compound, space group, system, functional, remark, result, experiment
lithium aluminum telluride, I4̄2d, -, PET-MAD-S 1.6+D3(BJ) (machine-learned potential), -, E_f -0.86 eV per atom, -
Cr2TaNbC4, R-3m, "(11-20) surface, 7.7 Å film", DFT (r2SCAN), -, average nearest-neighbour interatomic distance 2.075 Å; film thickness t from the outermost nuclear positions 6.199 Å; smallest interatomic separation 1.987 Å, -
Ir₂Si, Pnma, "Sb at the Ir position (site 1 of 2), 1/16 substitution", hybrid DFT (HSE06), -, substitutional energy 2.63 eV, -
CaHSBr, P6₃mc, "(112̄0) slab, film 10.8 angstroms in thickness", PET-OMAD-S (machine-learned potential), -, surface energy 0.33 J/m², -
Sr₆S₅Se, C2/m, "(0 1 0) slab, film 12.7 angstroms in thickness", r2SCAN+rVV10, -, electron affinity (EA) 1.71 eV, -
MoNb₂Se₂Te₄, P3m1, "S at the Se position (site 1 of 2), 1/8 substitution", MS-B86bl, "doubtful: the cells may differ in a second way, such as a distortion that only some of them made, so their differences needn't come from the stated change", density of states N(E) averaged over approximately EF ± 0.4 eV 0.630 states/eV per atom, -
MnVZr₂Ge₂, P4̄m2, "(0 0 1) slab, film 21.2 angstroms in thickness", DFT (LDA), -, magnetic moment per atom 0.23 Bohr magnetons per atom, -
LiNa₃Cs₂As₂, Pm, "K at the Na position (next to 3 As, 1 Li and 2 Na), 1/12 substitution", r2SCAN+rVV10, -, substitutional energy 0.16 eV, -
PdPt₄Fe₅, P4/mmm, "(1 1 0) slab, film 7.6 angstroms in thickness", DFT-PBEsol, -, surface energy 2.49 J/m², -
ZnCuBa₄, P4/mmm, -, DFT (r2SCAN), -, cell length a 4.072 Å; unit-cell edge length c 15.29 Å; mass per unit volume 4.443 g/cm³; average nearest-neighbour interatomic distance 3.443 Å; smallest interatomic separation 3.418 Å, -
In₃Cu, P2₁/m, -, DFT (r2SCAN), -, density of states N(E) averaged over approximately EF ± 0.2 eV 0.352 states/eV per atom, -
aluminum vanadate, P2/c, "neutral O-site vacancy (next to 2 Al and 1 V), 24-atom supercell", PBEsol+DMFT, -, long-time d-shell moment in the paramagnet (maximum over sites) 0.964 μB; maximum short-time (τ = 0) d-shell moment 1.575 μB, -
SrLi₂Na₂P₂, R3̄m, "(112̄0) slab, film 6.6 angstroms in thickness", hybrid DFT (HSE06), -, average nearest-neighbour interatomic distance 2.651 Å; film thickness t from the outermost nuclear positions 5.404 Å; smallest interatomic separation 2.370 Å, -
HfRh2Ag, P4/mmm, "neutral Ag vacancy, 32-atom cell", DFT (r2SCAN), -, mean outward NN displacement Δr around the defect -0.062 Å; largest displacement magnitude among host-lattice atoms 0.112 Å, -
In₅S₈, I4̄m2, -, DFT-PBEsol, -, density of states N(E) averaged over approximately EF ± 0.4 eV 0.699 states/eV per atom, -
Nb4MoS10, R3m, -, r2SCAN-L, -, density of states N(E) averaged over approximately EF ± 0.4 eV 0.585 states/eV per atom, -
Y2Sc5N7, C2/m, "(001) surface, 14.3 Å film", hybrid DFT (HSE06), -, ionization energy 4.43 eV, -
Y3PtNi8, Cm, "neutral Y-on-Ni antisite (site 3 of 4), 36-atom cell", DFT (r2SCAN), -, mean outward NN displacement Δr around the defect 0.130 Å; largest displacement magnitude among host-lattice atoms 0.318 Å, -
GaIn₃P₂As₂, Fmm2, "neutral As-on-P antisite defect, 32-atom supercell, referenced to the pure elements", BEEF-vdW, doubtful: it includes the strain energy of another functional's geometry, formation energy E_f 0.14 eV, -
Co₇Ti₄Si₆, Im3̄m, "neutral Si-site vacancy, 34-atom supercell", DFT (r2SCAN), -, density of states N(E) averaged over approximately EF ± 0.4 eV 0.528 states/eV per atom, -
Bi₃Sn₃Cu₄Au₂, P3m1, "neutral B interstitial, 36-atom supercell", DFT (LDA), -, density of states N(E) averaged over approximately EF ± 0.4 eV 0.381 states/eV per atom, -
Al₇Ni₄CoPt₂, Pm, -, DFT (r2SCAN), -, E_f -0.76 eV per atom, -
PdTa, P4/nmm, "Cd at the Ta position, 1/16 substitution", MS-PBEl, -, density of states N(E) averaged over approximately EF ± 0.4 eV 0.490 states/eV per atom, -
Pb₄SSeTe₂, P2/m, "neutral Se-on-S antisite defect, 32-atom supercell, referenced to the pure elements", PET-OMat-S (machine-learned potential), -, formation energy E_f -0.10 eV, -
Mn₂Ge, I4/mmm, -, DFT-PBEsol, -, magnetic moment per atom 1.26 Bohr magnetons per atom, -
PdLaSb₂, P4/nmm, -, DFT-PBEsol, -, cell length a 4.472 Å; unit-cell edge length c 9.928 Å; mass per unit volume 8.176 g/cm³; average nearest-neighbour interatomic distance 2.959 Å; smallest interatomic separation 2.683 Å, -
zinc-blende beryllium selenide, F4̄3m, "Si at the Be position, 1/27 substitution", hybrid DFT (HSE06), -, computed max. energy gap near EF 1.625 eV; computed HOMO-LUMO energy gap ΔEHL 0.906 eV, "undoped BeSe (adamantine, F-43m): band gap = 4.3 eV (300 K)"
Ni₂PdCo₇, P3m1, -, DFT-PBEsol, -, E_f 0.05 eV per atom, -
PdBaO₃, C2/m, -, hybrid DFT (HSE06), -, computed energy gap 3.33 eV, -
Zn₂CdMgO₄, Cmmm, "neutral Mg-on-Zn antisite defect, 32-atom supercell", DD-r2SCANH, -, computed max. energy gap near EF 3.756 eV; computed HOMO-LUMO energy gap ΔEHL 3.756 eV, -
Ga₂CuPt₄La, R3̄m, "(112̄0) slab, film 10.6 angstroms in thickness", DFT-PBEsol, -, density of states N(E) averaged over approximately EF ± 0.2 eV 0.436 states/eV per atom, -
Zn₃Cd₃S₄Se₂, P4̄m2, "neutral Zn-site vacancy (next to 4 S), 24-atom supercell, referenced to the pure elements", BLYP+D3(BJ), doubtful, formation energy E_f 4.10 eV, -